| Formula | System | Method | Remark | Result |
|---|---|---|---|---|
| AlCl2* + NiCl2* → AlCl3* + NiCl* on NiAl(110) (Al/Ni termination) | - | rev-vdW-DF2 | this method missed its lab check; the saddle is only one stage's, and another may be higher; DFT didn't follow the whole path | transition-state energy relative to the separately adsorbed reactants 0.31 eV |
| wurtzite Al$_{0.67}$Sc$_{0.33}$N with 8.33% Y on the cation sublattice | (0001) film at -3% biaxial strain, one quasi-random Al28Sc16Y4N48 cell, uniform polarization reversal through the layered hexagonal structure | r2SCAN | - | spontaneous polarization P$_{s}$ (half the switched charge along c) 121.1 μC/cm2 |
| elementary step AlH(CH$_{3}$)$_{2}$F* + TiF$_{3}$* → Ti(CH$_{3}$)F$_{3}$* + AlH(CH$_{3}$)F* on Al-terminated Al$_{3}$Ti(110) | - | RPBE//rev-vdW-DF2 | this method puts whole depositions too far uphill | reaction energy for separately adsorbed reactants and products -0.36 eV |
| a-InGaO (In:Ga = 3:1) | In atom (bonded to 6 O; 3.86 Å from the defect) at interstitial H (charge +1; as a hydroxyl; nearest metals In at 2.5 Å, In at 2.7 Å, In at 2.7 Å, In at 2.9 Å and In at 3.0 Å) | HSE06 on r²SCAN geometries | such values missed their lab check, which had only other elements; a learned potential made the glass; includes a lasting rearrangement of the glass | ¹¹⁵In NQCC (C_Q) -142 MHz |
| the aqueous cleavage of the Al-N bond of Al(OH)2(H2O)-NHAl(OH)2(H2O) (a cluster model of AlN) by two HF | 3 further explicit waters, etchant at 1 mol/L, its parts already together, a path on which the metal first binds the new group | ωB97M-V/SMD//B3LYP-D4 | this method missed its lab check; rough, as its top isn't a saddle; the metal has fewer neighbors than in many solids, so may react far more easily than its film; the metal may hold too few waters; ωB97M-V's barriers on metals are below measured ones; forms with a further bridge, which can be much lower, were left out | free energy of activation ΔG$_{act}$ (25 °C, max. rise from reactants or any prior minimum) 58.7 kJ/mol; log10 k (Eyring, per bond, k in s⁻¹, 25 °C, 1 M preassociated etchant) 2.5 |
| amorphous In-Zn oxide (In:Zn = 5:1) | O atom (bonded to 2 In and 2 Zn; 3.85 Å from the defect) at interstitial H (charge -1; as H on metal; nearest metals In at 1.9 Å, In at 2.0 Å, In at 2.2 Å, In at 3.2 Å and Zn at 3.3 Å) | HSE06 on r²SCAN geometries | such values missed their lab check; a learned potential made the glass; usually not the lowest form at this charge; the sign means little, as η is near 1 | ¹⁷O quadrupolar coupling constant C_Q -2.73 MHz |
| TiHCpCl2 adsorbed on Al-terminated γ-TiAl(110) | - | RPBE//rev-vdW-DF2 | the same calculation in rev-vdW-DF2 missed its lab check; may include the slab's own magnetism | formation energy referenced to solid Ti and gas-phase CH$_{4}$, HCl and H$_{2}$ 2.40 eV |
| Ge-doped tetragonal Hf$_{0.5}$Zr$_{0.5}$O$_{2}$ (P42/nmc) with 6.25% of the cation sites substituted | stress-free, one quasi-random Hf15Zr15Ge2O64 cell | r²SCAN+rVV10 | this method missed its lab check; the cell is held, and may deform if free; functionals disagree widely | mean static relative permittivity at constant strain 53.2; lowest eigenvalue of the clamped static dielectric tensor 18.6; intermediate principal value of the clamped static dielectric tensor 57.1; largest principal static dielectric constant at fixed strain 84.0 |